DFT results

4H-SiC(0001) with 1 ML of H (one atop each surface Si), reaction Si-H* + Hf(MeCp)2Me(OMe) → Si-Hf(MeCp)2(OMe)* + CH4 (Hf(MeCp)2Me(OMe) = methoxo(methyl)bis(methylcyclopentadienyl)hafnium), 0.98 nm² cell, gas at 10 Pa by transition-state theory on HSE06-D3(BJ)//r2SCAN+rVV10 (remark: not checked against measurements; on the hexagonally stacked one of this polytype's two terraces) → −k$_{B}$ d ln k$_{des}$/d(1/T) of the gaseous product at 250 °C 0.09 eV, common logarithm of k$_{des}$ in s⁻¹ for the volatile product at 250 °C 12.8
bare TiN(100), reaction Mo(cht)(CO)3 → C10H7MoO3* + H* (by C-H scission, on the surface's metal atoms; Mo(cht)(CO)3 = tricarbonyl(cycloheptatriene)molybdenum) at a full inhibitor layer of trimethoxy(propyl)silane (bound by Si(nPr)(OMe)3 → SiC5H13O2* + CH3O*; 1.7 per nm²), less one molecule per cell,, 1.78 nm² cell by r2SCAN+rVV10 (remark: not checked against measurements; its electronic state is in doubt) → E(adsorbed products) − E(separated reactants) -1.30 eV
methylated amorphous SiO2 (a model of SiOCH), with 2.8 Si-CH3 and 1.4 OH per nm², carrying the product of O-H* + CoCp2 → O-Co(C5H5)* + CpH, reaction Co(C5H5)* + H2 → CoH(C5H5)* + H* (with that H on an atom that held the fragment), 1.45 nm² cell, gas at 10 Pa by transition-state theory on rev-vdW-DF2//r2SCAN+rVV10 (remark: not checked against measurements; a spin crossing wasn't calculated; one patch of a glass that a learned potential made; the precursor's own reaction is doubtful; the product can fall back, so it assumes a further step that takes 1 s; the slab may have a lower form; with estimated vibrations) → log10 of the site-normalized net reaction rate in s⁻¹ at 150 °C, with competing channels neglected -11.1, log10 of the site-normalized net reaction rate in s⁻¹ at 250 °C, with competing channels neglected -11.2, log10 of the site-normalized net reaction rate in s⁻¹ at 350 °C, with competing channels neglected -11.3, log10 of the site-normalized net reaction rate in s⁻¹ at 450 °C, with competing channels neglected -11.4
bare Ru(0001), reaction HfCl4 → HfCl3* + Cl* at a full inhibitor layer of 1-octanethiol (bound by OctSH → C8H17S* + ½ H2; 5.7 per nm²), 1.57 nm² cell, gas at 10 Pa by transition-state theory on rev-vdW-DF2//r2SCAN+rVV10 (remark: not checked against measurements; from a constrained structure, not a true saddle; the top may be a constrained point on the way into the layer; with estimated vibrations) → log10(k/s⁻¹) from the adsorbed state at 250 °C -21.0
bare Pt(111) surface, reaction Ru(tmm)(CO)3 → Ru(tmm)(CO)2* + CO* (Ru(tmm)(CO)3 = tricarbonyl(trimethylenemethane)ruthenium) at a full inhibitor layer of 3-hexyne (bound by hexyne → C6H9* + ½ H2; 3.0 per nm²), less one molecule per cell,, 1.67 nm² cell, gas at 10 Pa by transition-state theory on r2SCAN+rVV10 (remark: not checked against measurements; from a constrained structure, not a true saddle; the top may be a constrained point on the way into the layer; with estimated vibrations) → Arrhenius parameter E$_{a}$ for the rate constant from the adsorbed state at 250 °C 0.36 eV, log10 of the pre-exponential factor for the reaction from the adsorbed state in s⁻¹ at 250 °C 13.5, log10(k/s⁻¹) from the adsorbed state at 250 °C 10.0, log10(k$_{rev}$/s⁻¹) at 250 °C -0.2, log10 of forward reaction events per site per second at 250 °C, disregarding the reverse reaction 1.8
bare W(110) surface, H2O adsorbed on a full inhibitor layer of butyl(dimethylamino)dimethylsilane (bound by SiMe2(nBu)(NMe2) → SiC8H20N* + ½ H2; 2.0 per nm²), 1.48 nm² cell by r2SCAN+rVV10 → Δμ per cell on adsorption (positive for positive end outward) -0.10 e Å, adsorbate-induced work function shift 0.13 eV, ZPE correction to E$_{ads}$ 0.07 eV, harmonic ΔS of adsorption at 250 °C and 1 bar -129 J/(mol K)
hydroxylated monoclinic HfO2(-111), with 2.3 terminal OH and 2.3 bridging OH per nm², reaction O-H* + Ru(EtCp)2 → O-Ru(EtCp)* + EtCpH (Ru(EtCp)2 = bis(ethylcyclopentadienyl)ruthenium) at a full inhibitor layer of (dimethylamino)trimethylsilane (bound by SiMe3(NMe2) + H* → SiC3H9* + C2H7N; 3.1 per nm²), less one molecule per cell,, 1.31 nm² cell by rev-vdW-DF2//r2SCAN+rVV10 (remark: not checked against measurements; the reference layer relaxed to a lower form) → TS energy relative to separated reactants 1.82 eV, activation barrier relative to the adsorbed state 2.25 eV, TS energy on the inhibited surface relative to that on the uninhibited surface, each at its best site 0.70 eV, E(adsorbed products) − E(separated reactants) 1.84 eV, net reaction energy with reactants and products at infinite separation 2.17 eV
amorphous TiO$_{2}$ at a coverage of 4.1 OH/nm² after conversion of one O-H* site to O-Mo(NMe₂)₃* by Mo(NMe₂)₄ with release of HNMe₂, reaction Mo(NMe2)3* + H2 → MoH(NMe2)2* + HNMe2, 1.46 nm² cell by r2SCAN+rVV10 (remark: its electronic state is in doubt; one patch of a glass that a learned potential made; the precursor's own reaction is doubtful) → r(Mo–H) for the bond formed, product structure 1.71 Å